Simulation summary

- otherwise clean Si(001)-2×1, reaction CH3* + H* → CH4(g) (recombinative desorption) at facing atoms of two dimer rows (Ge-CH3 and Ge-H), 2.36 nm² cell: rev-vdW-DF2//r2SCAN+rVV10 (remark: r2SCAN+rVV10 missed its lab check on barriers; a bare dimer is flat rather than buckled in some state; a state with two lone dangling bonds may have a lower, spin-polarized form) activation energy barrier (E$_{a}$) 1.97 eV